DFT results

Cs2CaEuCl6 [No. 225] was studied in r2SCAN+rVV10, where its D_calc equals 3.40 g/cm³, its ΔE vs. competing phases equals 8 meV atom⁻¹ and its cohesive energy equals 4.06 eV atom⁻¹. Sr3Cu2Fe2O5S2 [I4/mmm] (element: Fe) was studied in PBEsol+U+V, where its average linear-response Hubbard U equals 6.40 eV, its mean extended Hubbard parameter V for metal–ligand pairs (linear response) equals 1.46 eV and its d-projected weight at the valence-band maximum (VBM) within PBEsol+U+V equals 48 %. Within DFT (r2SCAN), CaAu2Al [P63/mmc] is found to have a V/N of 20.8 Å^3/atom. Nb5C4S [R3m] was studied in DFT (PBE), where its V/N equals 13.4 Å^3/atom.